First-principles data

Nb2S3Se (P-3m1) was studied in r2SCAN (remark: doubtful: it includes the strain energy of another functional's geometry), where its energy relative to the P-6m2 order with 15% unlike pairs equals -4.718 meV/atom.